According to DD-PBE0 on HSE06 geometries, Fe on Ga's site next to Mg on Ga's site in wurtzite GaN (space group P63mc) (charge 0, spin 2, about Cs symmetry, nucleus: Ga with 4 N at 1.91 to 1.98 Å, 3.21 Å from the atom with the most spin, mean of 2 alike) (remark: the isotropic part lacks core polarization) has an isotropic hyperfine parameter a(⁶⁹Ga) of 10.5 MHz and a dipolar hyperfine coupling T(⁶⁹Ga) (A∥ = A<sub>iso</sub> + 2T) of 1.12 MHz.
At the r2SCAN on HSE06 geometries level, the complex formed by an aluminum-on-gallium substitution and a calcium-on-gallium substitution in β-Ga<sub>2</sub>O<sub>3</sub> (charge 0, spin 1/2, on the Ga site with 6 O at a mean 2.00 Å and the Ga site with 6 O at a mean 2.00 Å, about C1 symmetry, nucleus: Ga with 4 O at 1.81 to 1.92 Å, 1.92 Å from the atom with the most spin) (remark: the isotropic part lacks core polarization; in a test radical the isotropic part was over 25% off the all-electron value) shows an isotropic hyperfine parameter a(⁶⁹Ga) of -69.8 MHz and a dipolar hyperfine coupling T(⁶⁹Ga) (A∥ = A<sub>iso</sub> + 2T) of 1.57 MHz.